Calculated properties

## LaInOSe2 (#129), (100)-oriented surface, t_film = 8.2 Å
HSE results
surface energy: 0.39 J/m2

## ordered Cs0.2Rb0.8F (#12), (100)-oriented surface, t_film = 5.8 Å
PET-MAD-S 1.6 (machine-learned potential) results
surface energy: 0.54 J/m2

## VCr3 (#63), (001)-oriented surface, t_film = 8.1 Å
DFT-LDA results
remark: doubtful: it includes the strain energy of another functional's geometry
surface energy: 3.56 J/m2

## CrCoP (#62), (001)-oriented surface, t_film = 6.6 Å
GGA-PBEsol results
surface energy: 2.56 J/m2

## Pd5Se2 (#15), (001)-oriented surface, t_film = 8.2 Å
optB88-vdW results
remark: doubtful: it includes the strain energy of another functional's geometry
surface energy: 0.97 J/m2

## NaTl2CrCl6 (#164), (11-20)-oriented surface, t_film = 6.9 Å
HSE results
surface energy: 0.08 J/m2

## SrPtIn (Pnma), (010) surface, 9.1 Å film
GGA-PBEsol results
surface energy: 0.90 J/m2

## wolframite-type MgWO4, (001)-oriented surface, t_film = 4.9 Å
PET-OMat-S (machine-learned potential) results
surface energy: 0.99 J/m2

## MnCoGe (#194), (10-10)-oriented surface, t_film = 3.5 Å
HISS results
remark: doubtful: it includes the strain energy of another functional's geometry
surface energy: 1.12 J/m2

## TiIrCuAl (#216), (110)-oriented surface, t_film = 4.3 Å
HISS+SOC results
remark: doubtful: it includes the strain energy of another functional's geometry
surface energy: 2.02 J/m2

## Sc3Ru2Pt (#123), (110)-oriented surface, t_film = 9.1 Å
MACE-MPA-0 (machine-learned potential) results
surface energy: 1.67 J/m2

## TiV6Mo5 (Cmmm), (010) surface, 12.9 Å film
r²SCAN results
surface energy: 2.79 J/m2

## Ru4RhPt3 (#99), (110)-oriented surface, t_film = 3.8 Å
GGA-PBEsol results
surface energy: 2.82 J/m2

## SrPd2Si2 (#139), (100)-oriented surface, t_film = 4.3 Å
HSEsol results
remark: doubtful: it includes the strain energy of another functional's geometry
surface energy: 1.12 J/m2

## ScZrCoSi2 (#12), (001)-oriented surface, t_film = 8.2 Å
vdW-DF3-opt1 results
remark: doubtful: it includes the strain energy of another functional's geometry
surface energy: 2.28 J/m2

## ordered Mg0.75Zn0.25Au (#123), (110)-oriented surface, t_film = 9.2 Å
PET-OMAD-S (machine-learned potential) results
surface energy: 0.86 J/m2

## Sc4ZrAg5 (#123), (101)-oriented surface, t_film = 9.9 Å
SCAN+rVV10 results
remark: doubtful: it includes the strain energy of another functional's geometry
surface energy: 1.71 J/m2

## Ni3Cu (Imm2), (100) surface, 6.1 Å film
PET-OMat-S (machine-learned potential) results
surface energy: 2.24 J/m2

## RbInP (C2/m), (010) surface, 4.2 Å film
r2SCAN+rVV10+SOC results
surface energy: 0.57 J/m2

## CoAgAl2 (#119), (100)-oriented surface, t_film = 9.1 Å
r²SCAN results
surface energy: 1.70 J/m2

## Co5Cu (P-6m2), (11-20) surface, 6.2 Å film
HSE results
remark: doubtful: it includes the strain energy of another functional's geometry
surface energy: 1.52 J/m2

## Na2TiNi2S4 (#12), (010)-oriented surface, t_film = 5.2 Å
GGA-PBEsol results
surface energy: 0.88 J/m2

## BaZnBiSb (#139), (100)-oriented surface, t_film = 6.8 Å
r²SCAN results
surface energy: 0.58 J/m2

## MgIn3Sn2 (#65), (010)-oriented surface, t_film = 21.4 Å
GGA-PBEsol results
surface energy: 0.43 J/m2